{"compound": "reaction of F⁻ with the SiGe oxide cluster model Ge(OH)₃-OSiH₃ that breaks the Ge–O bond in aqueous solution", "system": "4 extra explicit H2O, [etchant] = 1 M, associative pathway", "method": "r2SCAN-D4/SMD//B3LYP-D4", "remark": "this method missed its lab check", "Gibbs energy change ΔG for forming the prereaction complex from the separated reactants at 25 °C [kJ mol⁻¹]": -1.3, "free energy of the Ge–F bond-forming transition state TS1 relative to the isolated reactants at 25 °C [kJ mol⁻¹]": 14.2, "Gibbs free energy of the intermediate (adduct) relative to the separated reactants at 25 °C [kJ mol⁻¹]": -10.3, "Gibbs energy of the Ge–O cleavage transition state (TS2) at 25 °C measured from the reactants at infinite separation [kJ mol⁻¹]": 40.3, "G(product complex) − G(separated reactants) at 25 °C [kJ mol⁻¹]": -1.4}
{"compound": "Sc–N bond cleavage in Sc(OH)F(H₂O)-NHSc(OH)₂(H₂O) (a cluster model of ScN) by F⁻ in aqueous solution", "system": "3 added explicit waters, c(etchant) = 1 mol/L, via initial addition of the new group to the metal", "method": "ωB97M-V/SMD//B3LYP-D4", "remark": "this method missed its lab check; includes the metal's uptake of water; the metal may hold too few waters; forms with a further bridge, which can be much lower, were left out", "Gibbs energy change ΔG for forming the prereaction complex from the separated reactants at 25 °C [kJ mol⁻¹]": -59.8, "free energy of the Sc–F bond-forming transition state TS1 relative to the isolated reactants at 25 °C [kJ mol⁻¹]": -35.6, "G_rel of the intermediate after coordination of a new non-water ligand to the metal and before bond cleavage (25 °C, reference: separated reactants) [kJ mol⁻¹]": -86.9, "Gibbs free energy of TS2 (Sc–N bond cleavage with H transfer) relative to the separated reactants at 25 °C [kJ mol⁻¹]": -40.4, "G(product complex) − G(separated reactants) at 25 °C [kJ mol⁻¹]": -146.8}
{"compound": "the aqueous cleavage of the Al-N bond of Al(OH)2(H2O)-NH2 (a cluster model of AlN) by acid hydrolysis with H3O⁺", "system": "3 further explicit waters, etchant at 1 mol/L, hydrolysis", "method": "ωB97M-V/SMD//B3LYP-D4", "remark": "this method missed its lab check; includes the metal's uptake of water; the metal may hold too few waters", "Gibbs energy change ΔG for forming the prereaction complex from the separated reactants at 25 °C [kJ mol⁻¹]": -6.7, "ΔG(TS) relative to separated reactants (Al–N bond breaking, H transfer, 25 °C) [kJ mol⁻¹]": 31.7, "G(product complex) − G(separated reactants) at 25 °C [kJ mol⁻¹]": -24.8}
{"compound": "aqueous cleavage of the Si-O bond of Si(OSiH3)2(O⁻)-OSiH3 (a cluster model of SiO2 in an alkali) by F⁻", "system": "3 extra explicit H2O, [etchant] = 1 M, associative pathway", "method": "r2SCAN-D4/SMD//B3LYP-D4", "remark": "this method missed its lab check; continuum solvation is poor at so high a charge", "Gibbs energy change ΔG for forming the prereaction complex from the separated reactants at 25 °C [kJ mol⁻¹]": 18.3, "free energy of the Si–F bond-forming transition state TS1 relative to the isolated reactants at 25 °C [kJ mol⁻¹]": 59.7, "Gibbs free energy of the intermediate (adduct) relative to the separated reactants at 25 °C [kJ mol⁻¹]": 43.1, "G(product complex) − G(separated reactants) at 25 °C [kJ mol⁻¹]": 32.6}
{"compound": "Ti(OH)₃-NH₂ + HF₂⁻ reaction in water (Ti–N cleavage, cluster model of an oxidized Ti nitride surface)", "system": "3 added explicit waters, c(etchant) = 1 mol/L, via initial addition of the new group to the metal", "method": "ωB97M-V/C-PCM//B3LYP-D4", "remark": "this method missed its lab check; includes the metal's uptake of water; the metal may hold too few waters", "Gibbs energy change ΔG for forming the prereaction complex from the separated reactants at 25 °C [kJ mol⁻¹]": -10.1, "Gibbs free energy of the first intermediate (bond intact, new non-water ligand on the metal) relative to the separated reactants at 25 °C [kJ mol⁻¹]": -46.7, "G(TS2) − ΣG(isolated reactants) for the Ti–F bond-forming step at 25 °C [kJ mol⁻¹]": -25.0}
{"compound": "oxidative attack of H₂SO₅ on the Si–Si bond of SiH(OH)₂–SiH₃ (a cluster representing silicon) in water", "system": "one-step oxidation mechanism, with 3 additional explicit waters, etchant as a preformed complex at 1 M", "method": "LC-ωPBE-D3(BJ)/SMD//B3LYP-D4", "remark": "this method missed its lab check", "Gibbs energy change ΔG for forming the prereaction complex from the separated reactants at 25 °C [kJ mol⁻¹]": 16.4, "G_TS − G_reactants (separated reactants) for making 2 Si-O bonds, breaking Si-Si and O-O and transferring 3 H, at 25 °C [kJ mol⁻¹]": 82.0, "G(product complex) − G(separated reactants) at 25 °C [kJ mol⁻¹]": -536.3}
{"compound": "Si–Si oxidation by HO₂⁻(aq) in silicon modeled as the Si(SiH₃)(OH)₂-SiH₃ cluster", "system": "reactants plus 2 explicit H2O, etchant conc. 1 M, multistep oxidative route", "method": "ωB97M-V/SMD//B3LYP-D4", "remark": "this method missed its lab check", "Gibbs energy change ΔG for forming the prereaction complex from the separated reactants at 25 °C [kJ mol⁻¹]": -3.5, "free energy of the Si–O bond-forming transition state TS1 relative to the isolated reactants at 25 °C [kJ mol⁻¹]": 14.4, "Gibbs free energy of the intermediate (adduct) relative to the separated reactants at 25 °C [kJ mol⁻¹]": -0.9, "ΔG(TS2) vs. separated reactants (Si–O formation, Si–Si and O–O scission, H transfer, 25 °C) [kJ mol⁻¹]": 12.1, "G(product complex) − G(separated reactants) at 25 °C [kJ mol⁻¹]": -553.5}
{"compound": "HF/H₃O⁺ etching of the Si-H bond of the Si(GeH₃)₃-H cluster (model for SiGe) in water", "system": "direct reaction with 1 M pre-associated etchant without forming an adduct, 3 extra explicit solvent waters", "method": "r2SCAN-D4/SMD//B3LYP-D4", "remark": "this method missed its lab check", "Gibbs energy change ΔG for forming the prereaction complex from the separated reactants at 25 °C [kJ mol⁻¹]": 31.3, "free energy barrier measured from the isolated reactants at 25 °C for forming Si–F and breaking Si–H with 3 H transfers [kJ mol⁻¹]": 99.2, "G(product complex) − G(separated reactants) at 25 °C [kJ mol⁻¹]": -25.6}
{"compound": "the aqueous cleavage of the Si-Si bond of Si(OH)3-Si(SiH3)(GeH3)2 (a cluster model of SiGe) by HF2⁻", "system": "3 further explicit waters, etchant at 1 mol/L, associative path", "method": "r2SCAN-D4/SMD//B3LYP-D4", "remark": "this method missed its lab check", "Gibbs energy change ΔG for forming the prereaction complex from the separated reactants at 25 °C [kJ mol⁻¹]": -2.3, "free energy of the Si–F bond-forming transition state TS1 relative to the isolated reactants at 25 °C [kJ mol⁻¹]": 49.9, "Gibbs free energy of the first intermediate (adduct) relative to the separated reactants at 25 °C [kJ mol⁻¹]": 23.7, "ΔG(separated reactants → TS2) for Si–Si bond cleavage at 25 °C [kJ mol⁻¹]": 30.0, "Gibbs energy of the 2nd intermediate with respect to the infinitely separated reactants at 25 °C (bond ruptured, new group attached to the centre) [kJ mol⁻¹]": -6.8, "ΔG(separated reactants → H-transfer TS3) at 25 °C [kJ mol⁻¹]": -5.3}
{"compound": "the aqueous cleavage of the Al-N bond of Al(OH)F(H2O)-NHAl(OH)2(H2O) (a cluster model of AlN) by F⁻", "system": "3 further explicit waters, etchant at 1 mol/L, a path on which the metal first binds the new group", "method": "ωB97M-V/SMD//B3LYP-D4", "remark": "this method missed its lab check; includes the metal's uptake of water; the metal may hold too few waters; forms with a further bridge, which can be much lower, were left out", "Gibbs energy change ΔG for forming the prereaction complex from the separated reactants at 25 °C [kJ mol⁻¹]": -1.8, "Gibbs free energy difference ΔG at 25 °C of transition state 1 (Al-F formation accompanied by H transfer) with respect to the sum of the isolated reactants [kJ mol⁻¹]": 8.1, "G_rel of the intermediate after coordination of a new non-water ligand to the metal and before bond cleavage (25 °C, reference: separated reactants) [kJ mol⁻¹]": -31.6, "Gibbs energy of the Al–N cleavage transition state (TS2) at 25 °C measured from the reactants at infinite separation [kJ mol⁻¹]": 15.2, "G(product complex) − G(separated reactants) at 25 °C [kJ mol⁻¹]": -71.0}
{"compound": "hydrolysis of Si(C₂H₅)(CH₃)₂-OSiH₃ at the Si-O bond by H2O in water (cluster model of a silylated oxide or low-k film)", "system": "microsolvated by 3 additional waters, in pure water, direct adduct-free channel", "method": "PBE0-D3(BJ)/SMD//B3LYP-D4", "remark": "this method missed its lab check", "Gibbs energy change ΔG for forming the prereaction complex from the separated reactants at 25 °C [kJ mol⁻¹]": 18.3, "Gibbs energy of the transition state relative to the separated reactants (Si-O forms and Si-O breaks, 25 °C) [kJ/mol]": 136.7, "G(product complex) − G(separated reactants) at 25 °C [kJ mol⁻¹]": 24.8}
{"compound": "the aqueous oxidation of the Si-Si bond of SiF3-SiH2PH2 (a cluster model of phosphorus-doped silicon) by H2O2", "system": "3 further explicit waters, etchant at 1 mol/L, multistep oxidation", "method": "r2SCAN-D4/SMD//B3LYP-D4", "remark": "this method missed its lab check", "Gibbs energy change ΔG for forming the prereaction complex from the separated reactants at 25 °C [kJ mol⁻¹]": 21.1, "free energy of the Si–O bond-forming transition state TS1 relative to the isolated reactants at 25 °C [kJ mol⁻¹]": 31.6, "Gibbs free energy of the first intermediate (adduct) relative to the separated reactants at 25 °C [kJ mol⁻¹]": 25.2, "ΔG(IM2) relative to isolated reactants (adduct, T = 25 °C) [kJ mol⁻¹]": 19.5, "third-transition-state Gibbs energy measured from the separated reactants, for formation of the Si-O bond, breaking of the Si-Si and O-O bonds and transfer of H, 25 °C [kJ mol⁻¹]": 8.9, "G(product complex) − G(separated reactants) at 25 °C [kJ mol⁻¹]": -524.0}
{"compound": "the aqueous oxidation of the Si-H bond of Si(SiH3)3-H (a cluster model of silicon) by H2O2", "system": "1 further explicit water, etchant at 1 mol/L, multistep oxidation", "method": "PBE0-D3(BJ)/SMD//B3LYP-D4", "remark": "this method missed its lab check", "Gibbs energy change ΔG for forming the prereaction complex from the separated reactants at 25 °C [kJ mol⁻¹]": 27.9, "free energy of the Si–O bond-forming transition state TS1 relative to the isolated reactants at 25 °C [kJ mol⁻¹]": 146.2, "Gibbs free energy of the intermediate (adduct) relative to the separated reactants at 25 °C [kJ mol⁻¹]": 138.8, "ΔG‡ of TS2 measured from the separated reactants at 25 °C (H–O formation with Si–H and O–O scission) [kJ mol⁻¹]": 149.0, "G(product complex) − G(separated reactants) at 25 °C [kJ mol⁻¹]": -377.2}
{"compound": "In-N bond breaking by HF₂⁻(aq) in InN modeled as an In(NH₂)₂(NH₃)-NHIn(NH₂)₂(NH₃) cluster", "system": "3 added explicit waters, c(etchant) = 1 mol/L, via initial addition of the new group to the metal", "method": "r2SCAN-D4/SMD//B3LYP-D4", "remark": "this method missed its lab check; includes the metal's uptake of water; the metal may hold too few waters; forms with a further bridge, which can be much lower, were left out", "Gibbs energy change ΔG for forming the prereaction complex from the separated reactants at 25 °C [kJ mol⁻¹]": -194.7, "free energy of the In–F bond-forming transition state TS1 relative to the isolated reactants at 25 °C [kJ mol⁻¹]": -180.8, "G_rel of the intermediate after coordination of a new non-water ligand to the metal and before bond cleavage (25 °C, reference: separated reactants) [kJ mol⁻¹]": -203.5, "Gibbs energy of the In–N cleavage transition state (TS2) at 25 °C measured from the reactants at infinite separation [kJ mol⁻¹]": -151.3, "G(product complex) − G(separated reactants) at 25 °C [kJ mol⁻¹]": -184.5}
{"compound": "the aqueous cleavage of the Ge-F bond of Ge(OH)3-F by F⁻", "system": "3 further explicit waters, etchant at 1 mol/L, associative path", "method": "r2SCAN-D4/SMD//B3LYP-D4", "remark": "this method missed its lab check", "Gibbs energy change ΔG for forming the prereaction complex from the separated reactants at 25 °C [kJ mol⁻¹]": -3.1, "free energy of the Ge–F bond-forming transition state TS1 relative to the isolated reactants at 25 °C [kJ mol⁻¹]": 10.6, "Gibbs free energy of the intermediate (adduct) relative to the separated reactants at 25 °C [kJ mol⁻¹]": -25.1, "Gibbs energy of the Ge–F cleavage transition state (TS2) at 25 °C measured from the reactants at infinite separation [kJ mol⁻¹]": 5.9, "G(product complex) − G(separated reactants) at 25 °C [kJ mol⁻¹]": -2.1}
{"compound": "In(OH)₂(H₂O)-OIn(OH)₂(H₂O) + 2 HF reaction (aqueous, In-O cleavage, In₂O₃ cluster model)", "system": "route starting with metal binding of the new group, in 1 M pre-associated etchant with 3 extra explicit solvent waters", "method": "ωB97M-V/SMD//B3LYP-D4", "remark": "this method missed its lab check; includes the metal's uptake of water; the metal may hold too few waters; forms with a further bridge, which can be much lower, were left out", "Gibbs energy change ΔG for forming the prereaction complex from the separated reactants at 25 °C [kJ mol⁻¹]": -99.0, "free energy of the In–F bond-forming transition state TS1 relative to the isolated reactants at 25 °C [kJ mol⁻¹]": -82.7, "Gibbs free energy of the first intermediate (bond intact, new non-water ligand on the metal) relative to the separated reactants at 25 °C [kJ mol⁻¹]": -117.0, "G(TS2) − ΣG(isolated reactants) for the In–F bond-forming step at 25 °C [kJ mol⁻¹]": -86.2, "free energy of intermediate 2, with the bond unbroken and a new non-aqua ligand on the metal centre, relative to the isolated reactants at 25 °C [kJ mol⁻¹]": -127.5, "relative Gibbs energy of TS3 (In-O scission, 25 °C, separated reactants = 0) [kJ mol⁻¹]": -85.1}
{"compound": "HF attack on a Ge(SiH₃)(OH)₂-SiH₃ cluster representing SiGe with Ge–Si bond rupture in aqueous medium", "system": "6 extra explicit H2O, [etchant] = 1 M, associative pathway", "method": "PBE0-D3(BJ)/SMD//B3LYP-D4", "remark": "this method missed its lab check", "Gibbs energy change ΔG for forming the prereaction complex from the separated reactants at 25 °C [kJ mol⁻¹]": 11.5, "free energy of the Ge–F bond-forming transition state TS1 relative to the isolated reactants at 25 °C [kJ mol⁻¹]": 51.5, "Gibbs free energy of the first intermediate (adduct) relative to the separated reactants at 25 °C [kJ mol⁻¹]": 44.3, "Gibbs energy of the Ge–Si cleavage transition state (TS2) at 25 °C measured from the reactants at infinite separation [kJ mol⁻¹]": 139.9, "Gibbs energy of the 2nd intermediate with respect to the infinitely separated reactants at 25 °C (bond ruptured, new group attached to the centre) [kJ mol⁻¹]": 135.0, "TS3 Gibbs energy vs. free reactants (2 H transfers, 25 °C) [kJ mol⁻¹]": 140.0}
{"compound": "Si–O scission (cluster: Si(CH₃)₂(OH)-OSi(OH)₃, model for: low-k SiCOH, etchant: aq. F⁻)", "system": "3 extra explicit H2O, [etchant] = 1 M, associative pathway", "method": "ωB97M-V/C-PCM//B3LYP-D4", "remark": "this method missed its lab check", "Gibbs energy change ΔG for forming the prereaction complex from the separated reactants at 25 °C [kJ mol⁻¹]": -4.3, "Gibbs free energy of the intermediate (adduct) relative to the separated reactants at 25 °C [kJ mol⁻¹]": 42.7, "Gibbs energy of the Si–O cleavage transition state (TS2) at 25 °C measured from the reactants at infinite separation [kJ mol⁻¹]": 67.3, "G(product complex) − G(separated reactants) at 25 °C [kJ mol⁻¹]": 23.4}
{"compound": "aqueous cleavage of the Si-O bond of Si-OH at a corner of the cube Si8O12, whose other corners bear H (a cluster model of SiO2) by F⁻", "system": "3 extra explicit H2O, [etchant] = 1 M, associative pathway", "method": "ωB97M-V/SMD//B3LYP-D4", "remark": "this method missed its lab check", "Gibbs energy change ΔG for forming the prereaction complex from the separated reactants at 25 °C [kJ mol⁻¹]": 19.2, "free energy of the Si–F bond-forming transition state TS1 relative to the isolated reactants at 25 °C [kJ mol⁻¹]": 44.8, "Gibbs free energy of the intermediate (adduct) relative to the separated reactants at 25 °C [kJ mol⁻¹]": 20.5, "Gibbs energy of the Si–O cleavage transition state (TS2) at 25 °C measured from the reactants at infinite separation [kJ mol⁻¹]": 110.2, "G(product complex) − G(separated reactants) at 25 °C [kJ mol⁻¹]": 95.5}
{"compound": "the aqueous cleavage of the Si-N bond of Si(OSiH3)(NH2)2-NHSiH3 (a cluster model of silicon oxynitride) by H3PO4 with H3O⁺", "system": "3 further explicit waters, etchant at 1 mol/L, its parts already together, associative path", "method": "r2SCAN-D4/SMD//B3LYP-D4", "remark": "this method missed its lab check", "Gibbs energy change ΔG for forming the prereaction complex from the separated reactants at 25 °C [kJ mol⁻¹]": -15.6, "free energy of the Si–O bond-forming transition state TS1 relative to the isolated reactants at 25 °C [kJ mol⁻¹]": -9.3, "Gibbs free energy of the first intermediate (adduct) relative to the separated reactants at 25 °C [kJ mol⁻¹]": -74.2, "G(TS2) − ΣG(isolated reactants) for the Si–O bond-forming step at 25 °C [kJ mol⁻¹]": -36.5, "ΔG(IM2) relative to isolated reactants (adduct, T = 25 °C) [kJ mol⁻¹]": -63.5, "ΔG(separated reactants → H-transfer TS3) at 25 °C [kJ mol⁻¹]": -65.6}
{"compound": "aqueous oxidation of the Ge-Ge bond of Ge(OGeH3)(GeH3)2-GeH3 (a cluster model of germanium under its native oxide) by peracetic acid", "system": "reactants plus 3 explicit H2O, etchant conc. 1 M, multistep oxidative route", "method": "PBE0-D3(BJ)/SMD//B3LYP-D4", "remark": "this method missed its lab check", "Gibbs energy change ΔG for forming the prereaction complex from the separated reactants at 25 °C [kJ mol⁻¹]": 16.3, "free energy of the Ge–O bond-forming transition state TS1 relative to the isolated reactants at 25 °C [kJ mol⁻¹]": 86.3, "Gibbs free energy of the intermediate (adduct) relative to the separated reactants at 25 °C [kJ mol⁻¹]": 31.5, "ΔG(TS2) vs. separated reactants (Ge–O formation, Ge–Ge and O–O scission, H transfer, 25 °C) [kJ mol⁻¹]": 93.1, "G(product complex) − G(separated reactants) at 25 °C [kJ mol⁻¹]": -342.2}
{"compound": "aqueous cleavage of the Ga-O bond of Ga(OH)2(H2O)-OZn(OH)(H2O)2 (a cluster model of an oxide of In, Ga, Zn or Sn, such as IGZO or ITO) by acid hydrolysis with H3O⁺", "system": "hydrolysis reaction, 3 additional explicit waters, etchant concentration 1 mol/L", "method": "r2SCAN-D4/SMD//B3LYP-D4", "remark": "this method missed its lab check; includes the metal's uptake of water; the metal may hold too few waters; forms with a further bridge, which can be much lower, were left out", "Gibbs energy change ΔG for forming the prereaction complex from the separated reactants at 25 °C [kJ mol⁻¹]": -59.2, "Gibbs energy of the transition state relative to the separated reactants (Ga-O forming, Ga-O breaking and H transfer, 25 °C) [kJ mol⁻¹]": 4.3, "G(product complex) − G(separated reactants) at 25 °C [kJ mol⁻¹]": -47.5}
{"compound": "HF attack on a Si(OH)₂F-OSi(OH)₃ cluster representing SiO₂ with Si–O bond rupture in aqueous medium", "system": "4 extra explicit H2O, [etchant] = 1 M, associative pathway", "method": "r2SCAN-D4/SMD//B3LYP-D4", "remark": "this method missed its lab check", "Gibbs energy change ΔG for forming the prereaction complex from the separated reactants at 25 °C [kJ mol⁻¹]": 2.4, "free energy of the Si–F bond-forming transition state TS1 relative to the isolated reactants at 25 °C [kJ mol⁻¹]": 27.1, "Gibbs free energy of the first intermediate (adduct) relative to the separated reactants at 25 °C [kJ mol⁻¹]": 7.3, "Gibbs free energy of the second transition state (H transfer) relative to the separated reactants at 25 °C [kJ mol⁻¹]": 24.9, "ΔG(IM2) relative to isolated reactants (adduct, T = 25 °C) [kJ mol⁻¹]": 25.8, "relative Gibbs energy of TS3 (Si-O scission, 25 °C, separated reactants = 0) [kJ mol⁻¹]": 34.4}
{"compound": "reaction of H₃O⁺(aq) with the SiCN model cluster SiF₃-N(CH₃)SiH₃ that hydrolyzes the Si–N bond", "system": "3 extra explicit H2O, [etchant] = 1 M, associative pathway", "method": "PBE0-D3(BJ)/SMD//B3LYP-D4", "remark": "this method missed its lab check", "Gibbs energy change ΔG for forming the prereaction complex from the separated reactants at 25 °C [kJ mol⁻¹]": 33.0, "Gibbs free energy of the first intermediate (adduct) relative to the separated reactants at 25 °C [kJ mol⁻¹]": 58.1, "Gibbs free energy of the second transition state (H transfer) relative to the separated reactants at 25 °C [kJ mol⁻¹]": 59.3, "ΔG(IM2) relative to isolated reactants (adduct, T = 25 °C) [kJ mol⁻¹]": 21.3, "G(INT3, adduct) − G(separated reactants) at 25 °C [kJ mol⁻¹]": 0.7, "G(product complex) − G(separated reactants) at 25 °C [kJ mol⁻¹]": -36.3}